First-principles data

Calculations on a substitutional Ga impurity at the Al site (GaAl) in alpha-aluminum oxide (charge +1, spin 1/2, about C1 symmetry, nucleus: Al with 6 O at 1.85 to 1.97 Å, 3.33 Å from the atom with the most spin) with HSE (remark: the isotropic part lacks core polarization) yield a smallest-magnitude principal value of the ²⁷Al hyperfine tensor of -7.71 MHz, an aluminum-27 A-tensor principal value ranked second by magnitude of -9.47 MHz and a principal ²⁷Al hyperfine coupling of largest magnitude of -9.84 MHz.

Calculations on an O–vacancy defect pair (ON–VAl) in wurtzite aluminum nitride (space group P6₃mc) (charge +1, spin 3/2, about Cs symmetry, nucleus: Al with 4 N at 1.87 to 1.88 Å, 1.88 Å from the atom with the most spin, mean of 2 alike, the higher in isotropic coupling's size of 2 such) with HSE (remark: a state with opposed spins is lower; the ground state is unsure; the isotropic part lacks core polarization) yield a smallest-magnitude principal value of the ²⁷Al hyperfine tensor of -8.84 MHz, an aluminum-27 A-tensor principal value ranked second by magnitude of -9.93 MHz and a principal ²⁷Al hyperfine coupling of largest magnitude of -10.2 MHz.